formula; symmetry; system; theory; work function φ [eV]
Zr6P2O; C2/m; (20-3) surface; r²SCAN; 3.8
Hf3Ru4In (11-23) surface; R-3m, no. 166; -; r²SCAN; 4.0